DFT results

formula & symmetry & case & method & remark & ionization potential (IP) [eV] \\
\hline
TlCl & Fm-3m & (001) surface, 12.7 Å film & TM & - & 5.5 \\
ScIn3AlN5 & Imm2 & (100)-oriented surface, t_film = 5.1 Å & r2SCAN & doubtful: the cell's symmetry or starting geometry may have kept it from a lower structure & 4.4 \\
InCdTiCl6 & P312 & (11-20)-oriented surface, t_film = 6.6 Å & HSE06 & - & 6.4 \\
SiP (silicon monophosphide) & R3m & freestanding sheet, N = 2 layers & rVV10 & - & 5.5 \\
In2AsBi & I-42d & (110)-oriented surface, t_film = 6.9 Å & TASK & - & 4.5 \\
AgAuAl2O4 & P-6m2 & (11-20)-oriented surface, t_film = 4.3 Å & HSE12s & - & 5.1 \\
In5N4P & R3m & (11-20)-oriented surface, t_film = 3.6 Å & r2SCAN & - & 5.5 \\
ScInSnF6 & P3 & freestanding sheet, 1 monolayer & v2-sregTM & doubtful & 7.6 \\